formula, symmetry, case, functional, average nearest-neighbour interatomic distance [Å], film thickness t from the outermost nuclear positions [Å], shortest interatomic distance [Å]
tetragonal CuPt2(001) surface, I4/mmm, 16.7 Å thick, r2SCAN, 2.630, 14.77, 2.615